| compound | space group | system | theory | remark | result |
|---|---|---|---|---|---|
| HfPtPdZn | I-4m2, tetragonal | - | PET-OMat-S (machine-learned potential) | - | elastic constant C44 73.74 GPa; isotropic Poisson ratio (VRH) 0.385 |
| ordered Cs0.5Rb1.5Se | P-4m2, tetragonal | cell parameters taken from CsRb3S2 | WC | without LO-TO splitting | top zone-centre optical mode 125 cm-1 |
| Ga5AlPSb5 | P3m1, trigonal | - | PET-OMat-S (machine-learned potential) | - | minimum optical phonon frequency ω_min at the Γ point (imaginary modes negative) 28.35 cm-1; average lattice thermal conductivity at 300 K 12.02 W/m-K; κ_lat ⊥ c at 300 K 13.27 W/m-K; phonon thermal conductivity along the c-axis at 300 K 9.511 W/m-K; average κ_L at 300 K (isotopically pure) 12.19 W/m-K |
| ordered NaTlSe2.5S0.5 | Cm, monoclinic | - | DFT (LDA) | - | harmonic average of the effective mass of holes over crystal directions 0.532 m_e |
| In2SeBr4 | I4/mmm | - | DFT-HSE06 | without LO-TO splitting | top zone-centre optical mode 165 cm-1 |
| ordered In0.25Ga0.75As0.25Sb0.75 | Cm, monoclinic | - | PET-MAD-S 1.6 (machine-learned potential) | - | formation energy from the elements 0.03 eV/atom |
| Ti2AlN | R3m, rhombohedral | - | DFT-PBEsol | - | basal-plane ρλ 12.78 10⁻¹⁶ Ω m²; product of resistivity and electron mean free path along the c direction 18.93 10⁻¹⁶ Ω m²; total energy with respect to the P63/mmc structure 22.62 meV per atom |
| ordered Al0.25In0.25Ga0.5As0.75Sb0.25 | Amm2, orthorhombic | under biaxial strain of +4.5% in the (001) plane | DFT-r2SCAN | - | E_strain 28.71 meV per atom; half-trace of the in-plane stress tensor (compression negative) 3.758 GPa |